First-principles data

[r2SCAN ΔSCF on r2SCAN+rVV10 geometries] amine-functionalized monoclinic HfO₂(001) bearing 3.8 bridging NH₂ and 3.8 bridging OH groups per square nanometer, surface Hf atom (bonded to 6 O; 1.7 Å below the adsorbate-free surface's top heavy atom) beside intact adsorbed hexafluoroacetylacetone (enol), surface coverage 0.95 nm⁻² (remark: its lab check passed, but had no case like this; the surface is metastable, as it has a lower form; at best metastable, as a reacted form is lower; a bond of the surface opens; less sure for a transition metal in a compound): Hf 4f7/2 chemical shift referenced to the substrate's own Hf 4f7/2 line = 0.04 eV, Hf 4f7/2 CLS in the initial-state approximation, relative to the substrate peak = -0.12 eV, final-state component of the Hf 4f7/2 CLS (referenced to the substrate line) = 0.16 eV